SnGaSr in P3m1 was studied in r²SCAN, where its per-atom electron population of the occupied Sn(5p) states equals 3.2 and its normalized first moment of the occupied Sn 5p projected density of states about E_F equals -2.66 eV.

barite-type barium selenate was studied in r2SCAN + SOC, where its energy separation of the spin-split valence bands equals 0.00 meV, its k-linear spin-splitting coefficient of the valence band equals 0.00 eV Å, its SOC-induced conduction-band spin splitting equals 0.00 meV and its conduction-band spin-splitting coefficient α equals 0.00 eV Å.

Within r²SCAN, In₂CuPd₃Mn₂ in R3m is found to have an electronic density of states at the Fermi level N(E_F) of 0.33 per eV per atom.

Within r2SCAN+rVV10 shifted to the HSE06 gap, Ga₃AsTeSe₂ in Cm is found to have a long-wavelength limit of the optical refractive index n_∞ of 2.94, an ion-clamped dielectric constant of 8.65, an index of refraction n for 589 nm light of 3.31, a long-wavelength refractive-index anisotropy of 0.036, a birefringence value (Δn) at λ = 589 nm of 0.053 and a photon energy at which the direct absorption coefficient reaches 1 μm⁻¹ of 1.66 eV.

Within r²SCAN, MoSmO₄Cl in C2/m is found to have a G of 20.7 GPa, an E of 56.8 GPa, a Poisson's ratio (μ) of 0.37, a mass density of 4.53 g/cm^3, a bulk modulus −V(∂P/∂V) of 75.1 GPa and an elastic anisotropy (universal index) of 6.6.

Within r²SCAN, Ir₈Y₃Ca in R3m is found to have an average volume per atom of 18 Å³ per atom.

Within r²SCAN, Ti2MoAl in Fm-3m is found to have a bulk modulus B_0 of 158 GPa.

Within r2SCAN+rVV10, InBaRbBr₆ in P3̄1c is found to have a mean Bader charge on rubidium atoms of 0.86 e, a mean Bader charge on barium atoms of 1.59 e, a mean Bader charge on indium atoms of 1.56 e and a mean Bader charge on bromine atoms of -0.67 e.

IrRuYP₂ in I4̄m2 was studied in r²SCAN, where its ρλ along the worst axis equals 19.1 ×10⁻¹⁶ Ω m².

ZrSiSb₂ in Pm was studied in r²SCAN, where its Si–Sb nearest-neighbor distance equals 2.60 Å and its Zr–Si nearest-neighbor distance equals 2.80 Å.

Within r2SCAN+rVV10 shifted to the HSE06 gap, HfCeSr₂As₄ in P2/m is found to have a long-wavelength limit of the optical refractive index n_∞ of 4.12, an ion-clamped dielectric constant of 17.0, an index of refraction n for 589 nm light of 3.17, a long-wavelength refractive-index anisotropy of 0.624, a birefringence value (Δn) at λ = 589 nm of 0.264 and a photon energy at which the direct absorption coefficient reaches 1 μm⁻¹ of 0.70 eV.

Pt₂Sm₅O₁₂ in C2/m was studied in r²SCAN, where its formation enthalpy equals -2.7 eV/atom.

Within r²SCAN, Pt₂PdRhBa₈ in Cmmm is found to have a per-atom electron population of the occupied Pt(5d) states of 9.5 and a normalized first moment of the occupied Pt 5d projected density of states about E_F of -2.76 eV.

Ta₄AuCo₂Se₁₂ in C2/m was studied in r2SCAN+rVV10, where its DOS at the Fermi level (SOC included) equals 0.22 per eV per atom.

Within r²SCAN, CrTiB₄ in P6/mmm is found to have an imaginary part of the interband dielectric function at 3 eV of 15 and an imaginary part of the interband dielectric function at 5 eV of 7.1.

Ir₂Nb₃Ta₃ in R32 was studied in r²SCAN, where its C11 equals 402 GPa, its C12 equals 154 GPa, its C13 equals 183 GPa, its C33 equals 374 GPa, its C44 equals 152 GPa and its C14 equals 40.1 GPa.

Pt₂Ni₅Co in C2/m was studied in r²SCAN, where its net magnetic moment μ equals 0.8 μ_B/atom.

NH4LiSO4 in Pna21 was studied in r²SCAN, where its electron m* (∥ c) equals 0.59 mₑ, its electron effective mass along b equals 0.60 mₑ and its electron effective mass along a equals 0.62 mₑ.

Ga₂Ir₃Ti₂ in R3̄m was studied in r²SCAN, where its 450 nm reflectance equals 48 %, its 550 nm reflectance equals 46 %, its 633 nm reflectance equals 47 % and its 650 nm reflectance equals 47 %.

Al₃RhSr in P4/nmm was studied in r²SCAN, where its per-atom electron population of the occupied Rh(4d) states equals 8.5, its normalized first moment of the occupied Rh 4d projected density of states about E_F equals -3.16 eV, its per-atom electron population of the occupied Al(3p) states equals 2.4 and its normalized first moment of the occupied Al 3p projected density of states about E_F equals -3.15 eV.

Within r²SCAN, TaGeAs in P4/nmm is found to have an ω_p of 2.64 eV, an RMS Fermi velocity of 4.11 ×10⁵ m/s, a ρ_0λ product of 31.8 ×10⁻¹⁶ Ω m², a smallest principal plasma frequency of 2.14 eV, a maximum plasma frequency of 2.85 eV and a product of resistivity and electron mean free path along the most favourable axis of 26.8 ×10⁻¹⁶ Ω m².

In₁₅Mg₄Ca in P4/mmm was studied in r²SCAN, where its small-sphere absorption in water over the 400–700 nm range equals 4.9 μm²/μm³ and its small-sphere absorption in water over the 700–1350 nm range equals 0.99 μm²/μm³.

Within r²SCAN, Pb₄Tl₃ in I4/mmm is found to have a per-atom electron population of the occupied Pb(6p) states of 2.1 and a normalized first moment of the occupied Pb 6p projected density of states about E_F of -2.68 eV.

C13H8ClNO3 in P-1 was studied in r2SCAN+rVV10, where its electron DOS mass m_de equals 10 mₑ, its CB effective density of states at room temperature equals 8e+20 per cm³, its splitting between the lowest and second-lowest conduction bands equals 0.01 eV, its effective mass of holes equals 11 mₑ, its hole DOS mass m_dh equals 12 mₑ and its VB effective density of states at room temperature equals 9.9e+20 per cm³.